HSEsol gives a nanosheet of MnSbSe3 (remark: not the ground state) a magnetic moment of 0.6 Bohr magnetons per atom.

DFT (PBE) predicts that Zr2VCoH6 [Amm2, No. 38] has a magnetic moment of 0.1 Bohr magnetons per atom.

DFT (PBE) predicts that the (1 0 0) surface of TiVO4 [I-4m2, No. 119] (5.7 Å film) has a magnetic moment of 0.2 Bohr magnetons per atom.

DFT (PBE) predicts that the (11-20) surface of RhCo [R-3m] (4.0 Å film) has a magnetic moment of 1.4 Bohr magnetons per atom.

r2SCAN meta-GGA predicts that RuTiO4 [Cmmm] has a magnetic moment of 0.3 Bohr magnetons per atom.

DFT (PBE) predicts that the (1 0 0) surface of VTaO4 [Cmmm, No. 65] (9.9 Å film) has a magnetic moment of 0.3 Bohr magnetons per atom.

r2SCAN meta-GGA predicts that the (1 0 0) surface of KCoMnAs2 [I-4m2, No. 119] (7.6 Å film) (remark: doubtful) has a magnetic moment of 0.7 Bohr magnetons per atom.

r2SCAN meta-GGA gives the (0 0 1) surface of beta-FeB [Pnma, No. 62] (7.9 Å film) a magnetic moment of 1.0 Bohr magnetons per atom.

DFT (PBE) predicts that the (111) surface of L12 MnPt3 [Pm-3m] (6.8 Å film) has a magnetic moment of 1.2 Bohr magnetons per atom.

DFT (PBE) gives L21 MnAu2Al a magnetic moment of 1.0 Bohr magnetons per atom. In the lab, it shows a saturation moment per atom of 1.05 μB (L21, spontaneous magnetisation at 4.2 or 5 K).

PW91 predicts that the (1 1 0) surface of CsCl-type FeAl (4.0 Å film) has a magnetic moment of 1.0 Bohr magnetons per atom.

DFT (PBE) gives CdMnS2 [Pmn2_1, No. 31] a magnetic moment of 1.2 Bohr magnetons per atom.

r2SCAN meta-GGA gives HgMnO3 [Pm-3m] a magnetic moment of 0.6 Bohr magnetons per atom.

DFT (PBEsol) predicts that the (11-20) surface of FeNiCu [P3m1, No. 156] (3.7 Å film) has a magnetic moment of 1.2 Bohr magnetons per atom.

WC gives B20 MnSi a magnetic moment of 0.5 Bohr magnetons per atom. When it is measured, the saturation moment per atom is 0.2 μB (magnetization measurement).

r²SCAN+rVV10 predicts that a sheet of MnOF [Pnma] (1 layer) has a magnetic moment of 1.3 Bohr magnetons per atom.

r2SCAN meta-GGA gives a (100) film of WMoSi4 (about 9 Å thick ({110} on the underlying tetragonal axes), with V for the outermost Mo) a magnetic moment of 0.2 Bohr magnetons per atom.

DFT-LDA predicts that KFe2As2 [I4/mmm, No. 139] has a magnetic moment of 0.3 Bohr magnetons per atom.

DFT (PBEsol) gives the (11-20) surface of CoPd [P-6m2, No. 187] (5.3 Å film) a magnetic moment of 1.1 Bohr magnetons per atom.

DFT (PBE) predicts that Sr3ZrTiRuO9 [P3m1, No. 156] has a magnetic moment of 0.1 Bohr magnetons per atom.

r2SCAN meta-GGA predicts that a nanosheet of InCr3O4Cl4 has a magnetic moment of 0.8 Bohr magnetons per atom.

DFT (PBE) predicts that FeMo [Pm-3m, No. 221] has a magnetic moment of 1.0 Bohr magnetons per atom.

WC predicts that the (111) surface of L12 Ni3Fe [Pm-3m] (8.1 Å film) has a magnetic moment of 1.2 Bohr magnetons per atom.

DFT-LDA gives the (1 0 0) surface of MnFeNi2 [I-4m2, No. 119] (7.0 Å film) (remark: not the ground state; doubtful) a magnetic moment of 0.9 Bohr magnetons per atom.